Calculated properties

DFT (r2SCAN) gives Sc6NbAl5 (Immm) an electrons per atom (filled shells, Sc 3d) of 1.9, a band centre from the Fermi level (filled shells, Sc 3d) of -1.47 eV, an electrons per atom (filled shells, Nb 4d) of 4.5, a band centre from the Fermi level (filled shells, Nb 4d) of -1.10 eV, an electrons per atom (filled shells, Al 3p) of 2.5 and a band centre from the Fermi level (filled shells, Al 3p) of -2.18 eV. DFT (r2SCAN) predicts that Hf2GeC MAX phase has a plasma frequency of 5.09 eV, a rms Fermi velocity of 6.47 ×10⁵ m/s, a resistivity times mean free path of 13.3 ×10⁻¹⁶ Ω m², a lowest plasma frequency of 4.56 eV, a highest plasma frequency of 5.33 eV and a resistivity times mean free path along best axis of 12.8 ×10⁻¹⁶ Ω m². r²SCAN+rVV10 gives Y3ScSb4 (P2/c) a formation energy of -1.32 eV/atom. DFT (r2SCAN) predicts that tetragonal Sn4Pt3IrCa2 (P-4m2, no. 115) has a mean Bader basin volume (Ca) of 14.5 Å³, a mean Bader basin volume (Ir) of 24.9 Å³, a mean Bader basin volume (Pt) of 27.2 Å³ and a mean Bader basin volume (Sn) of 20.5 Å³. DFT (r2SCAN) predicts that Sc3RuZn2 (P4/mmm) has a colour CIELAB (L*) of 75, a colour CIELAB (a*) of 1, a colour CIELAB (b*) of 2 and a colour CIELAB (C*) of 2. DFT (r2SCAN) predicts that monoclinic Pu2Cl2F3 (C2/m, no. 12) has an electron effective mass of 28.00 m_e. DFT (r2SCAN) gives Ce3CuSnS7 (P63) a bulk over shear modulus of 2.18, a longitudinal sound speed of 4.21 km/s, a transverse sound speed of 2.24 km/s, a mean sound speed of 2.51 km/s, a Debye temperature of 262 K and a minimum lattice thermal conductivity of 0.60 W/(m K). r²SCAN+rVV10 gives C6H12O4·H2O (C2) a hole mass (at 10° from a) of 1.5 m_e, a hole mass (at 10° from the normal to the ab plane) of 4.1 m_e and a hole mass (along b) of 10 m_e.